First-principles data

r²SCAN run on Al8Ta6O27F [P1] finished: fluorine electric field gradient (Vzz) = -4.66 ×10²¹ V/m², EFG asymmetry (F) = 0.00
r2SCAN+rVV10 run on Rb2Li2TiSe4 [P4_2/mcm, #132] finished: ΔHf = -1.5 eV atom⁻¹
r2SCAN+U run on RbFe(SO4)2 [P-3, #147] finished: O 2p electron count per atom (filled states) = 4.9, mean energy of the filled oxygen 2p states measured from the valence band edge = -2.81 eV
r2SCAN+rVV10 run on Tl3BiPu2Se6 [C2/m, #12] finished: magnitude of ms(Pu) with SOC = 4.64 μ_B
r2SCAN+rVV10 shifted to the HSE06 gap run on Rb2Pm2NpS6 [C2/m] (remark: 4f levels left out) finished: photon energy at which the direct absorption coefficient reaches 1 μm⁻¹ = 3.12 eV, computed blueshift of the absorption onset from the bandgap = 0.21 eV, photon energy at which the direct absorption coefficient reaches 10 μm⁻¹ = 3.87 eV, α_direct at λ = 589 nm = 0.00 per μm, ideal solar cell efficiency for a 0.5 μm thick absorber with direct absorption only = 2.3 %
r²SCAN run on Sr2RhSn8 [P4/mmm, #123] finished: G = 30.5 GPa, Young's modulus = 77.5 GPa, Poisson coefficient = 0.27, ρ = 7.05 g/cm3, bulk modulus = 56.3 GPa, universal anisotropic index = 0.06
HSE run on KSr2OsO5 [Immm, #71] finished: computed band gap Eg = 2.6 eV
r²SCAN run on LaRuPF [P4/nmm, #129] finished: magnetization M = 0.1 μ_B/atom
r²SCAN run on NbPd15Zn4 [P4/mmm, #123] finished: niobium electric field gradient (Vzz) = -0.29 ×10²¹ V/m², EFG asymmetry (Nb) = 0.00, Nb quadrupolar coupling constant CQ (absolute value) = 2.23 MHz, position of the highest-frequency peak in the niobium NQR spectrum = 0.372 MHz
r²SCAN run on LaYAg [I4mm, #107] finished: La 5d PDOS at EF (states/eV/La atom) = 0.98, La 4f PDOS at EF (states/eV/La atom) = 0.10, Y 4d PDOS at EF (states/eV/Y atom) = 0.84, Ag 4d PDOS at EF (states/eV/Ag atom) = 0.053
r²SCAN run on TiNbMo2 [P4/mmm, #123] finished: ΔHf = -0.1 eV atom⁻¹
r²SCAN run on HfV6P4 [P-6m2, #187] finished: mean ε2 over 800–2500 nm (interband only, no Drude term) = 44
r2SCAN+rVV10 run on copper germanium telluride [Cc, #9] finished: occupied Te 5s band centre relative to EF = -12.04 eV, Te 5p electron count per atom (filled states) = 4.4, occupied Te 5p band centre relative to EF = -3.66 eV
r2SCAN+rVV10 run on AgHg3Cl8 [P-1, #2] finished: effective hole mass along a direction 16 degrees from the crystallographic b axis = 4.4 mₑ, effective hole mass along a direction 21° from the a axis = 6.2 mₑ
r²SCAN run on Ba2CaOs3O12 [C2, #5] finished: ΔE to next VB (same spin) = 0.10 eV
r²SCAN run on Nb6InSn [Amm2, #38] finished: interband part of Im ε(ω) at a photon energy of 0.5 eV = 53, interband part of Im ε(ω) at a photon energy of 0.75 eV = 63, interband part of Im ε(ω) at a photon energy of 1 eV = 48, interband part of Im ε(ω) at a photon energy of 1.25 eV = 42, interband part of Im ε(ω) at a photon energy of 1.5 eV = 35, interband part of Im ε(ω) at a photon energy of 2 eV = 23
r²SCAN run on Sc2PtAl3 [R-3m, #166] finished: ΔHf = -0.9 eV atom⁻¹
r²SCAN run on MoAl4 [Cm] finished: Mo–Al nearest-neighbor distance = 2.53 angstrom, closest Al–Al contact distance = 2.62 angstrom
r²SCAN run on ZrTi2Te [Cmcm, #63] finished: density of states at the Fermi level with spin-orbit coupling = 0.59 per eV per atom
r2SCAN+rVV10 run on C11H16O6 [P2_1, #4] finished: b-axis electron effective mass = 2.1 mₑ, electron m* (∥ a) = 2.1 mₑ
r2SCAN+rVV10 run on Au5Si2Te7 [C2, #5] finished: ωp = 1.99 eV, root mean square (RMS) electron velocity on the Fermi surface = 3.73 ×10⁵ m/s, ρ0 × λ = 50.2 ×10⁻¹⁶ Ω m², ħω_p,min = 1.55 eV, plasma frequency along the direction where it is highest = 2.30 eV, electrical resistivity times electron mean free path (ρ·λ) for transport along the best axis = 36.7 ×10⁻¹⁶ Ω m²
r²SCAN run on CrB-type LaGa [Cmcm] finished: ⟨q_Bader⟩(La) = 1.25 e, ⟨q_Bader⟩(Ga) = -1.25 e
r²SCAN run on LaAg4In2 [I4/mmm, #139] finished: DOS at the Fermi level = 0.36 per eV per atom
r²SCAN run on Pd3AuSn [C2/c, #15] finished: tin electric field gradient (Vzz) = -5.63 ×10²¹ V/m², EFG asymmetry (Sn) = 0.98
r²SCAN run on Y3ScSn2 [Ibam] finished: Sn 5p electron count per atom (filled states) = 3.3, occupied Sn 5p band centre relative to EF = -2.05 eV
HSE run on C10H16Cl4Se [C2/c, #15] finished: computed minimum direct energy gap = 4.73 eV, bandgap calculated with spin–orbit coupling (SOC) = 4.70 eV
r2SCAN+rVV10 run on Sr3BiN [P6_3/mmc, #194] finished: ratio of bulk modulus to shear modulus = 1.91, longitudinal wave velocity = 3.24 km s⁻¹, transverse speed of sound = 1.80 km s⁻¹, average elastic wave velocity vm = 2.01 km s⁻¹, ΘD = 194 K, amorphous limit of the lattice thermal conductivity = 0.40 W/mK
r²SCAN run on Y2CuAg [P4/mmm] finished: volume-normalized absorption cross section of a small nanosphere in water (400–700 nm) = 32 μm²/μm³, volume-normalized absorption cross section of a small nanosphere in water (700–1350 nm) = 6.8 μm²/μm³
r2SCAN+U run on LaNpF6 [Amm2, #38] finished: Np atomic magnetic moment μ(Np) = 3.51 μ_B
r2SCAN+rVV10 run on Eu2SeAt2 [R-3m, #166] finished: magnitude of ms(Eu) with SOC = 6.85 μ_B, net spin magnetic moment including spin–orbit interaction = 13.97 μB per formula unit
r²SCAN run on Y2ScIr2 [C2/m, #12] finished: interband part of Im ε(ω) at a photon energy of 0.5 eV = 62, interband part of Im ε(ω) at a photon energy of 0.75 eV = 42, interband part of Im ε(ω) at a photon energy of 1 eV = 32, interband part of Im ε(ω) at a photon energy of 1.25 eV = 29, interband part of Im ε(ω) at a photon energy of 1.5 eV = 23, interband part of Im ε(ω) at a photon energy of 2 eV = 22
r²SCAN run on HfZrB3 [Cmcm] finished: density of states at the Fermi level with spin-orbit coupling = 0.23 per eV per atom, atomization energy per atom with SOC = 6.99 eV atom⁻¹